* zinc-blende GaAs, complex formed by an O atom occupying an As lattice site and a missing Ga atom, charge 0, C3v symmetry: RPBE at r²SCAN's lattice (remark: another spin is lower in r2SCAN) mean O–Ga distance over 3 neighbors of the defect O atom in a 64-site cell with one k-point 2.020 Å